{"formula": "BeCu2GeTe4", "sg": "No. 82", "case": "Ge_i^{×}, 40-atom simulation cell, with respect to the elemental phases", "xc": "AM05", "remark": "doubtful: it includes the strain energy of another functional's geometry", "formation energy [eV]": 1.34}
{"formula": "ZrSnPtS6", "sg": "No. 156", "case": "P_S (site 2 of 6), sublattice concentration 1/24", "xc": "r²SCAN+D3(BJ)", "computed largest E_g near the Fermi energy [eV]": 0.471, "computed HOMO-LUMO gap [eV]": 0.000}
{"formula": "SnPtS2Te2", "sg": "No. 44", "xc": "PET-MAD-S 1.6 (machine-learned potential)", "E_form [eV atom⁻¹]": -0.35}
{"formula": "La4CoBiSb", "sg": "No. 38", "xc": "r2SCAN", "E_form [eV atom⁻¹]": -0.77}
{"formula": "Y3PbC", "sg": "No. 221", "case": "Bi_Pb, sublattice concentration 1/8", "xc": "LDA", "D(E) averaged from about 0.4 eV below to about 0.4 eV above E_F [states/eV per atom]": 0.472}
{"formula": "KAlSeTe", "sg": "No. 24", "xc": "PBEsol", "harmonic average of the effective mass of holes over crystal directions [m_e]": 0.562, "Voigt–Reuss–Hill shear modulus [GPa]": 7.78, "modulus of elasticity (Hill average) [GPa]": 20.95, "Γ-point frequency of the computational cell's topmost phonon branch [cm⁻¹]": 369.8, "Poisson's ratio ν_H in the Hill approximation": 0.347, "longitudinal acoustic velocity (polycrystalline average) [km s⁻¹]": 3.061}
{"formula": "Al6C3N2", "sg": "No. 166", "xc": "HSEsol", "computed largest E_g near the Fermi energy [eV]": 0.356, "computed HOMO-LUMO gap [eV]": 0.356}
{"formula": "CsAu2P", "sg": "Cmcm", "case": "(010) surface, 21.6 Å film", "xc": "HSE12s", "electron affinity χ [eV]": 1.93}
{"formula": "NaLiSn2Br6", "sg": "No. 146", "case": "Na_Sn^{×} (site 1 of 2), simulation box of 30 atoms", "xc": "mBEEF", "remark": "doubtful: the moment doesn't fit the electron count, so bands are partly filled on this k-mesh", "net μ_spin per cell [μ_B]": 0.778, "highest spin moment of any atom [μ_B]": 0.224}
{"formula": "Sc6FeRu8Sn3", "sg": "No. 162", "case": "distant dopant pair", "xc": "r2SCAN", "D(E) averaged from about 0.4 eV below to about 0.4 eV above E_F [states/eV per atom]": 0.560, "near-E_F spin polarization [%]": -3.99, "net μ_spin per cell [μ_B]": 5.087, "highest spin moment of any atom [μ_B]": 2.807}
{"formula": "BeGePAs", "sg": "I212121", "case": "Bi substituting for P, 1 in 16", "xc": "PET-OMat-S (machine-learned potential)", "substitution energy [eV]": 1.61}
{"formula": "Ta2NbWS8", "sg": "No. 187", "case": "Vac_S^{×} (site 3 of 4), simulation box of 36 atoms", "xc": "mBEEF", "D(E) averaged from about 0.4 eV below to about 0.4 eV above E_F [states/eV per atom]": 0.445}
{"formula": "ordered Hg0.5Zn0.5Se", "sg": "No. 31", "xc": "evGW0@r²SCAN", "computed largest E_g near the Fermi energy [eV]": 0.514, "computed HOMO-LUMO gap [eV]": 0.514}
{"formula": "MnHfSb2", "sg": "No. 164", "case": "(10-10) surface, film thickness 6.9 Å", "xc": "HSE12", "workfunction [eV]": 4.77}
{"formula": "PrOI", "sg": "Cmme", "xc": "rVV10", "highest spin moment of any atom [μ_B]": 1.888}
{"formula": "CrCo5Al4", "sg": "No. 123", "xc": "PET-OMat-S (machine-learned potential)", "lowest zone-center optical phonon frequency (negative if imaginary) [cm⁻¹]": 101.2}
{"formula": "YAgSn2S4", "sg": "No. 10", "xc": "PBEsol", "remark": "doubtful", "mean electronic dielectric constant ε_∞": 13.55, "polarization-averaged long-wavelength refractive index": 3.682}
{"formula": "Cd2Zn2S3Te", "sg": "R3m", "case": "(11-20) surface, 6.1 Å film", "xc": "GAM", "electron affinity χ [eV]": 3.75}
{"formula": "MgScAu2", "sg": "No. 194", "case": "Vac_Au^{×}, simulation box of 32 atoms", "xc": "r²SCAN+SOC", "D(E) averaged from about 0.4 eV below to about 0.4 eV above E_F [states/eV per atom]": 0.526}
{"formula": "TiTa6W5", "sg": "Immm", "xc": "PET-OMat-S (machine-learned potential)", "cell volume per atom [A^3/atom]": 17.2}
{"formula": "SrAu6Ge", "sg": "R-3m", "xc": "v2-sregTM", "D(E) averaged from about 0.2 eV below to about 0.2 eV above E_F [states/eV per atom]": 0.328}
{"formula": "YScPd2", "sg": "No. 71", "xc": "PBEsol+DMFT", "largest paramagnetic-state d-shell local moment at long times [μ_B]": 0.015, "largest equal-time local magnetic moment of any d shell [μ_B]": 0.750, "effective mass enhancement": 1.007}
{"formula": "alpha2-Ti3Al", "case": "(10-10) surface, film thickness 14.8 Å", "xc": "r2SCAN", "surface energy σ [J/m²]": 2.24}
{"formula": "PbCdI4", "sg": "No. 12", "case": "nanosheet, 2L", "xc": "LDA", "computed smallest direct gap [eV]": 2.306}
{"formula": "CrAlSe3", "sg": "P21/m", "case": "sheet, 2 layers", "xc": "rVV10", "remark": "doubtful", "harmonic average of the effective mass of holes over crystal directions [m_e]": 1.112}
{"formula": "PdNiAuIn2", "sg": "No. 156", "xc": "PBEsol", "E_form [eV atom⁻¹]": -0.29}
{"formula": "ordered Mg0.2Zn0.8Rh", "sg": "No. 123", "xc": "PBEsol", "E_form [eV atom⁻¹]": -0.37}
{"formula": "LaLu3Al4O12", "sg": "No. 229", "xc": "MS1", "remark": "doubtful: it includes the strain energy of another functional's geometry", "mixing energy relative to LaAlO3 and LuAlO3 in the Pm-3m structure [meV/atom]": 5.439}
{"formula": "Pb8S3Se3Te2", "sg": "No. 6", "case": "Vac_Pb^{×} (site 3 of 8), 32-atom simulation cell, with respect to the elemental phases", "xc": "HSE06", "remark": "doubtful: it includes the strain energy of another functional's geometry", "formation energy [eV]": 2.51}
{"formula": "In2Al10P4Bi3As5", "sg": "No. 1", "xc": "MACE-MPA-0 (machine-learned potential)", "mixing energy relative to InAl5P2Bi4 and InAl5P2As4 in the Cm structure [meV/atom]": 28.38}
{"formula": "Mg4La5Al", "sg": "No. 123", "case": "(110) surface, film thickness 10.9 Å", "xc": "HSE12s", "computed energy gap [eV]": 0.00}
{"formula": "Pt2AuSn4", "case": "film with its surfaces parallel to the (0001) planes, thickness ≈ 9 Å, indices referred to the ordered cell", "xc": "HSE06", "computed energy gap [eV]": 0.00}